Computed values

r2SCAN+rVV10 gives CsIO3 (R3m) a change of the mean refractive index with pressure of 37.91 10⁻³ per GPa, a largest stress-optic coefficient of 48 per TPa, a largest acousto-optic figure of merit for longitudinal sound of 71.82 10⁻¹⁵ s³/kg and a largest Brillouin figure n⁷p²/ρv of 859.1 10⁻⁹ m² s/kg.
r2SCAN+rVV10 gives CaAl₂Te₄ (I422, tetragonal) a change of the mean refractive index with pressure of 45.52 10⁻³ per GPa, a largest stress-optic coefficient of 34.93 per TPa, a largest acousto-optic figure of merit for longitudinal sound of 105 10⁻¹⁵ s³/kg and a largest Brillouin figure n⁷p²/ρv of 2475.8 10⁻⁹ m² s/kg.
r2SCAN+rVV10 gives trigonal caesium antimony chloride (P3̄m1, trigonal) a change of the mean refractive index with pressure of 60.73 10⁻³ per GPa, a largest stress-optic coefficient of 8.32 per TPa, a largest acousto-optic figure of merit for longitudinal sound of 59 10⁻¹⁵ s³/kg and a largest Brillouin figure n⁷p²/ρv of 750.5 10⁻⁹ m² s/kg.
r2SCAN+rVV10 gives zinc(II) nitrate (Pa3̄, cubic) a change of the mean refractive index with pressure of 7.40 10⁻³ per GPa, a largest stress-optic coefficient of 53.2 per TPa, a largest acousto-optic figure of merit for longitudinal sound of 5.69 10⁻¹⁵ s³/kg and a largest Brillouin figure n⁷p²/ρv of 180.9 10⁻⁹ m² s/kg.
r2SCAN+rVV10 predicts that CsGaSe₂-mC16 (C2/c, monoclinic) has a change of the mean refractive index with pressure of 59.30 10⁻³ per GPa, a largest acousto-optic figure of merit for longitudinal sound of 130.22 10⁻¹⁵ s³/kg and a largest Brillouin figure n⁷p²/ρv of 926.7 10⁻⁹ m² s/kg.
r2SCAN+rVV10 predicts that KAlTe₂ (I4/mcm, tetragonal) has a change of the mean refractive index with pressure of 46.10 10⁻³ per GPa, a largest stress-optic coefficient of 32.1 per TPa, a largest acousto-optic figure of merit for longitudinal sound of 69.64 10⁻¹⁵ s³/kg and a largest Brillouin figure n⁷p²/ρv of 1367.2 10⁻⁹ m² s/kg.
r2SCAN+rVV10 predicts that K3BP2 (C2/c) has a change of the mean refractive index with pressure of 17.18 10⁻³ per GPa, a largest stress-optic coefficient of 70.7 per TPa, a largest acousto-optic figure of merit for longitudinal sound of 12.94 10⁻¹⁵ s³/kg and a largest Brillouin figure n⁷p²/ρv of 1448.2 10⁻⁹ m² s/kg.
r2SCAN+rVV10 predicts that Ba₅SrC₁₂O₁₂N₁₂ (P1̄, triclinic) has a change of the mean refractive index with pressure of 13.48 10⁻³ per GPa, a largest stress-optic coefficient of 29.7 per TPa, a largest acousto-optic figure of merit for longitudinal sound of 10.2 10⁻¹⁵ s³/kg and a largest Brillouin figure n⁷p²/ρv of 297.9 10⁻⁹ m² s/kg.
r2SCAN+rVV10 gives caesium sulphide (Fm3̄m, cubic) a change of the mean refractive index with pressure of 29.53 10⁻³ per GPa, a largest stress-optic coefficient of 16.2 per TPa, a largest acousto-optic figure of merit for longitudinal sound of 23.48 10⁻¹⁵ s³/kg and a largest Brillouin figure n⁷p²/ρv of 252 10⁻⁹ m² s/kg.
r2SCAN+rVV10 gives NaLi₂InP₂ (I4̄2d, tetragonal) a change of the mean refractive index with pressure of -11.51 10⁻³ per GPa, a largest stress-optic coefficient of 39.96 per TPa, a largest acousto-optic figure of merit for longitudinal sound of 25.78 10⁻¹⁵ s³/kg and a largest Brillouin figure n⁷p²/ρv of 141.7 10⁻⁹ m² s/kg.
r2SCAN+rVV10 predicts that Cs₇RbTe₂S₁₀ (P1, triclinic) has a change of the mean refractive index with pressure of 78.54 10⁻³ per GPa, a largest stress-optic coefficient of 73.8 per TPa, a largest acousto-optic figure of merit for longitudinal sound of 240.57 10⁻¹⁵ s³/kg and a largest Brillouin figure n⁷p²/ρv of 2755.7 10⁻⁹ m² s/kg.
r2SCAN+rVV10 predicts that RbTaCl₆ (C2/c, monoclinic) has a change of the mean refractive index with pressure of 58.38 10⁻³ per GPa, a largest stress-optic coefficient of 29.1 per TPa, a largest acousto-optic figure of merit for longitudinal sound of 83.35 10⁻¹⁵ s³/kg and a largest Brillouin figure n⁷p²/ρv of 704.4 10⁻⁹ m² s/kg.
r2SCAN+rVV10 gives Cs₃BP₂ (C2/c, monoclinic) a change of the mean refractive index with pressure of 40.73 10⁻³ per GPa, a largest stress-optic coefficient of 32.8 per TPa, a largest acousto-optic figure of merit for longitudinal sound of 71.98 10⁻¹⁵ s³/kg and a largest Brillouin figure n⁷p²/ρv of 1182 10⁻⁹ m² s/kg.
r²SCAN gives Na₂ZnSnS₄ (I4̄, tetragonal) a change of the mean refractive index with pressure of 19.28 10⁻³ per GPa, a largest stress-optic coefficient of 83.54 per TPa and a largest acousto-optic figure of merit for longitudinal sound of 20 10⁻¹⁵ s³/kg.
r2SCAN+rVV10 predicts that CsIF (I4/mmm, tetragonal) has a change of the mean refractive index with pressure of 27.14 10⁻³ per GPa, a largest stress-optic coefficient of 47.78 per TPa and a largest acousto-optic figure of merit for longitudinal sound of 24.4 10⁻¹⁵ s³/kg.
r2SCAN+rVV10 predicts that Cs₂CdI₂Cl₂ (I4/mmm, tetragonal) has a change of the mean refractive index with pressure of 33.98 10⁻³ per GPa, a largest stress-optic coefficient of 16.71 per TPa, a largest acousto-optic figure of merit for longitudinal sound of 50.9 10⁻¹⁵ s³/kg and a largest Brillouin figure n⁷p²/ρv of 332.4 10⁻⁹ m² s/kg.
r2SCAN+rVV10 gives Tl₄HgI₂Br₄ (P4/mnc, tetragonal) a change of the mean refractive index with pressure of 71.33 10⁻³ per GPa, a largest stress-optic coefficient of 78.8 per TPa, a largest acousto-optic figure of merit for longitudinal sound of 308.58 10⁻¹⁵ s³/kg and a largest Brillouin figure n⁷p²/ρv of 1553.8 10⁻⁹ m² s/kg.
r2SCAN+rVV10 predicts that strontium diiodide (Pnma, orthorhombic) has a change of the mean refractive index with pressure of 59.63 10⁻³ per GPa, a largest stress-optic coefficient of 12.9 per TPa, a largest acousto-optic figure of merit for longitudinal sound of 124.11 10⁻¹⁵ s³/kg and a largest Brillouin figure n⁷p²/ρv of 617.5 10⁻⁹ m² s/kg.
r2SCAN+rVV10 gives NaAlTe₂ (Pna2₁, orthorhombic) a change of the mean refractive index with pressure of 116.07 10⁻³ per GPa, a largest stress-optic coefficient of 75.8 per TPa, a largest acousto-optic figure of merit for longitudinal sound of 121.5 10⁻¹⁵ s³/kg and a largest Brillouin figure n⁷p²/ρv of 1492.8 10⁻⁹ m² s/kg.
r2SCAN+rVV10 predicts that Pb₂BrCl₃ (P2₁/m, monoclinic) has a change of the mean refractive index with pressure of 33.22 10⁻³ per GPa, a largest stress-optic coefficient of 29.78 per TPa, a largest acousto-optic figure of merit for longitudinal sound of 95.25 10⁻¹⁵ s³/kg and a largest Brillouin figure n⁷p²/ρv of 908 10⁻⁹ m² s/kg.
r2SCAN+rVV10 predicts that Rb2Se3 (Cmc21) has a change of the mean refractive index with pressure of 106.59 10⁻³ per GPa, a largest stress-optic coefficient of 103.7 per TPa, a largest acousto-optic figure of merit for longitudinal sound of 483.5 10⁻¹⁵ s³/kg and a largest Brillouin figure n⁷p²/ρv of 5687.3 10⁻⁹ m² s/kg.
r2SCAN+rVV10 gives NaLi(N₃)₂ (P1̄, triclinic) a change of the mean refractive index with pressure of 15.05 10⁻³ per GPa, a largest acousto-optic figure of merit for longitudinal sound of 16.44 10⁻¹⁵ s³/kg and a largest Brillouin figure n⁷p²/ρv of 1674.9 10⁻⁹ m² s/kg.
r²SCAN gives Rb₂RhH₅ (P4/mmm, tetragonal) a change of the mean refractive index with pressure of 18.21 10⁻³ per GPa, a largest stress-optic coefficient of 18.45 per TPa and a largest acousto-optic figure of merit for longitudinal sound of 13.2 10⁻¹⁵ s³/kg.
r2SCAN+rVV10 predicts that epsilon-VO(PO4) (Cc) has a change of the mean refractive index with pressure of 16.30 10⁻³ per GPa, a largest stress-optic coefficient of 9.57 per TPa, a largest acousto-optic figure of merit for longitudinal sound of 28.3 10⁻¹⁵ s³/kg and a largest Brillouin figure n⁷p²/ρv of 872.8 10⁻⁹ m² s/kg.
r2SCAN+rVV10 predicts that CsAgF₆ (R3̄, rhombohedral) has a change of the mean refractive index with pressure of 46.59 10⁻³ per GPa, a largest acousto-optic figure of merit for longitudinal sound of 105.51 10⁻¹⁵ s³/kg and a largest Brillouin figure n⁷p²/ρv of 586 10⁻⁹ m² s/kg.
r2SCAN+rVV10 predicts that Li3Sr2I7 (C2/m) has a change of the mean refractive index with pressure of 33.07 10⁻³ per GPa, a largest stress-optic coefficient of 10.22 per TPa, a largest acousto-optic figure of merit for longitudinal sound of 34.5 10⁻¹⁵ s³/kg and a largest Brillouin figure n⁷p²/ρv of 412 10⁻⁹ m² s/kg.
r2SCAN+rVV10 predicts that CsRbSiTe₃ (C2/m, monoclinic) has a change of the mean refractive index with pressure of 87.00 10⁻³ per GPa, a largest stress-optic coefficient of 67.5 per TPa, a largest acousto-optic figure of merit for longitudinal sound of 243.7 10⁻¹⁵ s³/kg and a largest Brillouin figure n⁷p²/ρv of 1458 10⁻⁹ m² s/kg.
r2SCAN+rVV10 predicts that Tl4BaI6 (P4/mmm) has a change of the mean refractive index with pressure of 50.51 10⁻³ per GPa, a largest stress-optic coefficient of 72.3 per TPa, a largest acousto-optic figure of merit for longitudinal sound of 131.56 10⁻¹⁵ s³/kg and a largest Brillouin figure n⁷p²/ρv of 947.2 10⁻⁹ m² s/kg.
r2SCAN+rVV10 gives Rb2MgSiSe4 (C2) a change of the mean refractive index with pressure of 47.54 10⁻³ per GPa, a largest stress-optic coefficient of 27.7 per TPa, a largest acousto-optic figure of merit for longitudinal sound of 69.98 10⁻¹⁵ s³/kg and a largest Brillouin figure n⁷p²/ρv of 687 10⁻⁹ m² s/kg.
r2SCAN+rVV10 gives rubidium germanium triiodide (Cc, monoclinic) a change of the mean refractive index with pressure of 196.38 10⁻³ per GPa, a largest stress-optic coefficient of 247.54 per TPa, a largest acousto-optic figure of merit for longitudinal sound of 2042.52 10⁻¹⁵ s³/kg and a largest Brillouin figure n⁷p²/ρv of 12757 10⁻⁹ m² s/kg.
r2SCAN+rVV10 gives MoO3 (P31c) a change of the mean refractive index with pressure of 22.59 10⁻³ per GPa, a largest stress-optic coefficient of 90.02 per TPa, a largest acousto-optic figure of merit for longitudinal sound of 287.09 10⁻¹⁵ s³/kg and a largest Brillouin figure n⁷p²/ρv of 1297 10⁻⁹ m² s/kg.
r2SCAN+rVV10 predicts that rubidium tetrabromoaurate(III) (P2₁/c, monoclinic) has a change of the mean refractive index with pressure of 102.11 10⁻³ per GPa, a largest stress-optic coefficient of 159.62 per TPa, a largest acousto-optic figure of merit for longitudinal sound of 690.14 10⁻¹⁵ s³/kg and a largest Brillouin figure n⁷p²/ρv of 3664 10⁻⁹ m² s/kg.